cubic Al (110) on top of cubic SrTl (110) by r2SCAN+rVV10 => work of separation 1.77 J m⁻², minimum interfacial distance 2.88 Å, Φ(Al) − Φ(SrTl) 1.13 eV
P63/mmc Al5C3N(0001) on I41/a NbO2(100) by r2SCAN+rVV10 => work of separation 0.715 J m⁻², minimum interfacial distance 1.92 Å, interfacial dipole energy 0.608 eV
cubic Cu (100) on top of cubic Fe3Si (100) by r2SCAN+rVV10 => work of separation 3.22 J m⁻², minimum interfacial distance 2.38 Å, Φ(Cu) − Φ(Fe3Si) 0.327 eV
cubic Au (111) on top of tetragonal KAgO (110), coincidence cell 2 by r2SCAN+rVV10 (remark: this method failed a lab check: work of separation) => work of separation 0.690 J m⁻²